First-principles data

crystal & space group & functional & remark & result \\
\hline
ZrCu₂Cd(210) & Fm-3m & r2SCAN & - & WF 3.79 eV \\
melilite-type Tm₂Be₂GeO₇(100) & - & r2SCAN & 4f levels left out & ionisation energy 6.45 eV \\